DFT results

* monoclinic HfO2, Ag_i, charge +2, spin 1/2, about Ci symmetry, nucleus: O with 3 Hf at 2.03 to 2.14 Å, 4.74 Å from the atom with the most spin, mean of 2 alike: r2SCAN on HSE06 geometries (remark: in a test radical the isotropic part was over 25% off the all-electron value) isotropic ¹⁷O hyperfine coupling a -3.04 MHz, axial ¹⁷O hyperfine coupling b (A∥ = a + 2b) -1.72 MHz
* ZnO, Pt_Zn, charge -1, spin 1/2, about Cs symmetry, nucleus: O with 4 Zn at 1.96 to 1.99 Å, 3.09 Å from the atom with the most spin: PBEsol on HSE06 geometries isotropic ¹⁷O hyperfine coupling a -46.7 MHz, axial ¹⁷O hyperfine coupling b (A∥ = a + 2b) -7.00 MHz, quadrupole coupling eQVzz/h of ¹⁷O 0.57 MHz, net spin on the atom (in its Voronoi cell) 0.052 electrons